A Cd vacancy in orthorhombic CdBeSe₂ (Pna2₁) (at the allowed chemical potentials that minimize its formation energy) was studied in r²SCAN with HSE06 band edges, where its defect formation energy with E_F halfway between the VBM and CBM equals 0.85 eV. monoclinic Sc₄SbTe₄ (C2/m) was studied in r²SCAN+rVV10, where its enthalpy of formation equals -1.38 eV/atom.